| Compound | Space group | System | Method | Remark | Result |
|---|---|---|---|---|---|
| corundum (aluminium oxide) | - | Ru_Al, direction-averaged, defect charge -1, carrier-phonon scattering not included | r2SCAN + T-matrix and Boltzmann transport | this method missed its lab check on dopants that give free carriers; the defect's scattering is probably a little low | lattice thermal conductivity at 300 K (1e17 defects/cm³) 39.5 W/(m K); lattice thermal conductivity at 300 K (1e18 defects/cm³) 39.3 W/(m K); lattice thermal conductivity at 300 K (1e19 defects/cm³) 37.8 W/(m K); lattice thermal conductivity at 300 K (1e20 defects/cm³) 29.5 W/(m K); lattice thermal conductivity at 300 K (1e21 defects/cm³) 14.9 W/(m K) |
| 4H-carborundum | P6₃mc, #186 | Al_C, 4H, hexagonal carbon site, -1 charge state, defect density 1e20 cm⁻³, electron-phonon scattering neglected, isotropic average | r2SCAN + T-matrix and Boltzmann transport | this method missed its lab check on dopants that give free carriers; the defect's scattering is probably a little low | lattice thermal conductivity at 300 K (free paths limited by boundaries to 20 nm) 23.2 W/(m K); lattice thermal conductivity at 300 K (free paths limited by boundaries to 100 nm) 48.1 W/(m K); lattice thermal conductivity at 300 K (free paths limited by boundaries to 1000 nm) 93.7 W/(m K) |
| β-gallia | C2/m, #12 | Ca_Ga, 1×10²⁰ defects per cm³ on octahedral gallium sites, each of charge -1, ignoring scattering by free electrons and holes, mean over crystal directions | PBEsol (partly with r2SCAN force constants) + T-matrix and Boltzmann transport | the same calculation in r2SCAN missed its lab check on dopants that give free carriers; the defect's scattering is probably a little low | lattice thermal conductivity at 300 K (free paths limited by boundaries to 20 nm) 5.34 W/(m K); lattice thermal conductivity at 300 K (free paths limited by boundaries to 100 nm) 8.46 W/(m K); lattice thermal conductivity at 300 K (free paths limited by boundaries to 1000 nm) 12.6 W/(m K) |
| aluminium nitride (AlN) | - | Clᵢ, direction-averaged, defect charge +1, carrier-phonon scattering not included | HSE06 (partly with r2SCAN force constants) + T-matrix and Boltzmann transport | the same calculation in r2SCAN missed its lab check on dopants that give free carriers; the defect's scattering is probably a little low | lattice thermal conductivity at 300 K (1e17 defects/cm³) 339 W/(m K); lattice thermal conductivity at 300 K (1e18 defects/cm³) 329 W/(m K); lattice thermal conductivity at 300 K (1e19 defects/cm³) 268 W/(m K); lattice thermal conductivity at 300 K (1e20 defects/cm³) 130 W/(m K); lattice thermal conductivity at 300 K (1e21 defects/cm³) 42.0 W/(m K) |
| carbon (C) | Fd-3m, #227 | Ce_C, charge state q = 0 | r2SCAN + T-matrix and Boltzmann transport | this method missed its lab check; rough, as it's largely extrapolated to long waves | lattice thermal conductivity at 300 K (1e21 defects/cm³) 73.4 W/(m K) |
| gallium monophosphide (GaP) | - | O_P, defect charge -1, concentration 1e20 cm⁻³, carrier-phonon scattering not included | r2SCAN + T-matrix and Boltzmann transport | this method missed its lab check on dopants that give free carriers | lattice thermal conductivity at 300 K (with only the defect's mass change) 99.6 W/(m K) |
| IGZO (ZnInGaO₄) | R3m, #160 | Cr_Zn, ordered host, defect charge +2, spin moment 2 μ_B per defect, carrier scattering of phonons omitted, defect density 1E20/cm³, direction-averaged | r2SCAN + T-matrix and Boltzmann transport | this method missed its lab check on dopants that give free carriers; the defect's scattering is probably a little low; leaves out scattering by the defect's spin or reorientation; the real, disordered material conducts heat much less well | lattice thermal conductivity at 300 K (free paths limited by boundaries to 20 nm) 4.98 W/(m K); lattice thermal conductivity at 300 K (free paths limited by boundaries to 100 nm) 8.53 W/(m K); lattice thermal conductivity at 300 K (free paths limited by boundaries to 1000 nm) 14.5 W/(m K) |
| cubic BAs | F-43m | Sb on B's site, neutral | r2SCAN + T-matrix and Boltzmann transport | this method missed its lab check; rough, as it's largely extrapolated to long waves; rough, as its electronic state depends on the k-points; rough, as an atom is too loosely held to be harmonic | lattice thermal conductivity at 300 K (1e21 defects/cm³) 17.8 W/(m K) |
| monoclinic hafnium dioxide | - | Al_Hf, charge state -1, free-carrier scattering neglected, defect concentration 1 × 10²⁰ cm⁻³, directionally averaged | r2SCAN + T-matrix and Boltzmann transport | this method missed its lab check on dopants that give free carriers; the defect's scattering is probably a little low; the host's anharmonic force constants fit less well than usual | lattice thermal conductivity at 300 K (free paths limited by boundaries to 20 nm) 4.77 W/(m K); lattice thermal conductivity at 300 K (free paths limited by boundaries to 100 nm) 7.19 W/(m K); lattice thermal conductivity at 300 K (free paths limited by boundaries to 1000 nm) 9.92 W/(m K) |
| BN | F-43m | Si on N's site, charge -1, no free-carrier scattering, 1e20 defects/cm³ | PBEsol (partly with r2SCAN force constants) + T-matrix and Boltzmann transport | the same calculation in r2SCAN missed its lab check on dopants that give free carriers; the defect's scattering is probably a little low | lattice thermal conductivity at 300 K (free paths limited by boundaries to 20 nm) 56.5 W/(m K); lattice thermal conductivity at 300 K (free paths limited by boundaries to 100 nm) 141 W/(m K); lattice thermal conductivity at 300 K (free paths limited by boundaries to 1000 nm) 292 W/(m K) |
| rutile tin(IV) oxide | - | oxygen monovacancy (V_O), neutral defects, 1 × 10²⁰ cm⁻³, directionally averaged | HSE06 (partly with r2SCAN force constants) + T-matrix and Boltzmann transport | the same calculation in r2SCAN missed its lab check; a lower structure may have been missed; this charge state may not be the stable one | lattice thermal conductivity at 300 K (free paths limited by boundaries to 20 nm) 10.2 W/(m K); lattice thermal conductivity at 300 K (free paths limited by boundaries to 100 nm) 16.3 W/(m K); lattice thermal conductivity at 300 K (free paths limited by boundaries to 1000 nm) 22.4 W/(m K) |